Computed values

gallium nitride–In0.125Ga0.875N heterointerface, strained to ZnO (10−10) by HSE06 with spin–orbit coupling -> ΔEc (In0.125Ga0.875N relative to GaN) -0.275 eV, calculated energy gap of GaN 3.047 eV, calculated energy gap of In0.125Ga0.875N 2.746 eV
magnesium germanium arsenide (110) [I-42d]/silver indium sulfide (110) [I-42d] interface by HSE (remark: not checked against measurements) -> ΔEv (MgGeAs2 relative to AgInS2) 0.67 eV, ΔEc (MgGeAs2 relative to AgInS2) 0.74 eV
GaAs/In0.0625Al0.25Ga0.6875As0.5P0.5 on GaAs(001) by HSE06 with spin–orbit coupling -> ΔEc (In0.0625Al0.25Ga0.6875As0.5P0.5 relative to GaAs) 0.270 eV, ΔEv (GaAs relative to In0.0625Al0.25Ga0.6875As0.5P0.5) 0.315 eV, calculated energy gap of GaAs 1.304 eV, calculated energy gap of In0.0625Al0.25Ga0.6875As0.5P0.5 1.889 eV
germanium monosulfide (100) [Pnma]/InGaO3(0001) [P63/mmc] interface by r2SCAN+rVV10 with HSE06 band edges -> ΔEv (GeS relative to InGaO3) 3.40 eV, ΔEc (GeS relative to InGaO3) 1.79 eV